Simulation summary

| Compound | System | Theory | Shortest B-Rh distance from the solute [Å] | Hirshfeld magnetic moment of the B solute [μB] | Voronoi volume of the B solute [Å³] |
|---|---|---|---|---|---|
| B interstitial at the Σ3 (111)[1-10] symmetric tilt grain boundary in CsCl-type RhAl | lowest-energy site, one solute atom per 0.61 nm² | r²SCAN | 1.99 | 0.00 | 10.2 |